Simulation summary

Within r²SCAN+rVV10, H<sub>4</sub>LiN<sub>2</sub>Rb (space group Pnma) is found to have a distance to the next valence band of 0.00 eV.
Within r2SCAN meta-GGA, Sr3SeO6 (space group R-3) is found to have a distance to the next valence band of 0.08 eV.
GeN<sub>2</sub>Sr (space group P2<sub>1</sub>/c) was studied in r2SCAN meta-GGA, where its distance to the next valence band equals 0.00 eV.
Within r2SCAN meta-GGA, Ba2YTaO6 (space group Fm-3m) is found to have a distance to the next valence band of 0.00 eV.
Within r2SCAN meta-GGA, Li<sub>3</sub>O<sub>12</sub>P<sub>3</sub>Sc<sub>2</sub> (space group P2<sub>1</sub>/c) is found to have a distance to the next valence band of 0.00 eV.
C<sub>3</sub>H<sub>4</sub>Cl<sub>2</sub>N<sub>4</sub>O<sub>4</sub> (space group Cc) was studied in r²SCAN+rVV10, where its distance to the next valence band equals 0.00 eV.
Ag2ZnGeS4 (space group Pmn21) was studied in r2SCAN meta-GGA, where its distance to the next valence band equals 0.04 eV.
MgNa<sub>2</sub>S<sub>4</sub>Te (space group Imma) was studied in r2SCAN meta-GGA, where its distance to the next valence band equals 0.18 eV.